Simulation summary

elementary step CHCHO* + * → HCO* + CH* on Ir(111) by rev-vdW-DF2 -> C···C distance in the TS, breaking bond 1.77 angstrom, modulus of the imaginary harmonic frequency of the transition structure on a rigid slab 496 cm^-1, q_Bader(ads) at the TS -0.58 e, change in forward activation energy on including zero-point energy -0.09 eV
the reaction CH3C(C)NCCHN* → CH3C(C)NC* + HCN* on Al/Co-terminated CoAl(110) by rev-vdW-DF2 -> C···C distance in the TS, breaking bond 1.81 angstrom, modulus of the imaginary harmonic frequency of the transition structure on a rigid slab 385 cm^-1, q_Bader(ads) at the TS -2.72 e, change in forward activation energy on including zero-point energy -0.11 eV
the reaction ring-C6* → chain-C6* on Mo(321), chain-C6: a chain of bare carbon atoms, ring-C6: a ring of bare carbon atoms by rev-vdW-DF2 -> C···C distance in the TS, breaking bond 2.04 angstrom, modulus of the imaginary harmonic frequency of the transition structure on a rigid slab 397 cm^-1, q_Bader(ads) at the TS -2.94 e, change in forward activation energy on including zero-point energy -0.04 eV
elementary step CCHCHC(CC)CC* + * → CCHCHCCC* + C2* on Ru(10-11) by rev-vdW-DF2 (remark: the barrier may be far too high, as the path may not begin at the reactant's lowest pose) -> C···C distance in the TS, breaking bond 2.13 angstrom, modulus of the imaginary harmonic frequency of the transition structure on a rigid slab 312 cm^-1, q_Bader(ads) at the TS -2.04 e, change in forward activation energy on including zero-point energy -0.08 eV
elementary step CH₂C(CH)N* + * → CH₂CN* + CH* on Si-terminated TaSi₂(10-12) by rev-vdW-DF2 -> C···C distance in the TS, breaking bond 2.00 angstrom, modulus of the imaginary harmonic frequency of the transition structure on a rigid slab 257 cm^-1, q_Bader(ads) at the TS -3.39 e, change in forward activation energy on including zero-point energy -0.10 eV
carbon-depositing step CCCCC* → CCCC* + C* on mixed aluminum/scandium-terminated Al₃Sc(111) by rev-vdW-DF2 -> C···C distance in the TS, breaking bond 2.13 angstrom, modulus of the imaginary harmonic frequency of the transition structure on a rigid slab 307 cm^-1, q_Bader(ads) at the TS -4.77 e, change in forward activation energy on including zero-point energy -0.05 eV
reaction C2H4* → 2 CH2* on Si-terminated hexagonal MoSi2(10-11) by rev-vdW-DF2 (remark: a much lower path may exist) -> C···C distance in the TS, breaking bond 2.05 angstrom, modulus of the imaginary harmonic frequency of the transition structure on a rigid slab 430 cm^-1, q_Bader(ads) at the TS -1.39 e, change in forward activation energy on including zero-point energy -0.08 eV
the reaction chain-C6* → 2 CCC* on Si-terminated C54-TiSi2(111), chain-C6: a chain of bare carbon atoms by rev-vdW-DF2 (remark: the surface itself rearranges; a much lower path may exist) -> C···C distance in the TS, breaking bond 1.94 angstrom, modulus of the imaginary harmonic frequency of the transition structure on a rigid slab 297 cm^-1, q_Bader(ads) at the TS -5.59 e, change in forward activation energy on including zero-point energy -0.10 eV
C6* (chain) → CCCCC* + C* on Si-terminated NbSi₂(10-12), chain-C6: a chain of bare carbon atoms by rev-vdW-DF2 (remark: the surface itself rearranges) -> C···C distance in the TS, breaking bond 1.93 angstrom, modulus of the imaginary harmonic frequency of the transition structure on a rigid slab 418 cm^-1, q_Bader(ads) at the TS -5.50 e, change in forward activation energy on including zero-point energy -0.09 eV
dissociation step *CHC → *CH + *C on the (0001) facet of Co by rev-vdW-DF2 -> C···C distance in the TS, breaking bond 1.91 angstrom, modulus of the imaginary harmonic frequency of the transition structure on a rigid slab 471 cm^-1, q_Bader(ads) at the TS -0.94 e, change in forward activation energy on including zero-point energy -0.06 eV
elementary step CF₃C(O)CC(CF₃)O* + * → CC(CF₃)O* + CF₃CO* on Rh(111) by rev-vdW-DF2 -> C···C distance in the TS, breaking bond 1.95 angstrom, modulus of the imaginary harmonic frequency of the transition structure on a rigid slab 354 cm^-1, q_Bader(ads) at the TS -1.08 e, change in forward activation energy on including zero-point energy -0.09 eV
the reaction CH2CCHCCH* → CH2CCHC* + CH* on Ni/Si-terminated NiSi(010) (axes b < a < c) by rev-vdW-DF2 -> C···C distance in the TS, breaking bond 2.55 angstrom, modulus of the imaginary harmonic frequency of the transition structure on a rigid slab 296 cm^-1, q_Bader(ads) at the TS -3.06 e, change in forward activation energy on including zero-point energy -0.09 eV
elementary step CH₂CO* + * → CH₂* + CO* on Ni(111) by rev-vdW-DF2 -> C···C distance in the TS, breaking bond 1.73 angstrom, modulus of the imaginary harmonic frequency of the transition structure on a rigid slab 407 cm^-1, q_Bader(ads) at the TS -0.57 e, change in forward activation energy on including zero-point energy -0.08 eV
the reaction ring-C6* → chain-C6* on Al/Rh-terminated RhAl(110), chain-C6: a chain of bare carbon atoms, ring-C6: a ring of bare carbon atoms by rev-vdW-DF2 -> C···C distance in the TS, breaking bond 2.01 angstrom, modulus of the imaginary harmonic frequency of the transition structure on a rigid slab 413 cm^-1, q_Bader(ads) at the TS -2.55 e, change in forward activation energy on including zero-point energy -0.05 eV
elementary step chain-C6* → CCCC* + C2* on Al₃Ti(110) (Al termination), chain-C6: a chain of bare carbon atoms by rev-vdW-DF2 -> C···C distance in the TS, breaking bond 2.13 angstrom, modulus of the imaginary harmonic frequency of the transition structure on a rigid slab 284 cm^-1, q_Bader(ads) at the TS -6.57 e, change in forward activation energy on including zero-point energy -0.05 eV
the reaction cyclo[C(CHCH)CCCHCH]* → cyclo[C(CH)CCCHCH]* + CH* on Si-terminated NiSi2(111) by rev-vdW-DF2 (remark: the surface itself rearranges) -> C···C distance in the TS, breaking bond 2.28 angstrom, modulus of the imaginary harmonic frequency of the transition structure on a rigid slab 67 cm^-1, q_Bader(ads) at the TS -3.93 e, change in forward activation energy on including zero-point energy -0.07 eV